DFT results

Calculations on Mo2V2O11 (R-3m) with r2SCAN+rVV10 yield an average partial charge on vanadium by Bader partitioning of 2.44 e, an average partial charge on molybdenum by Bader partitioning of 2.77 e and an average partial charge on oxygen by Bader partitioning of -0.95 e.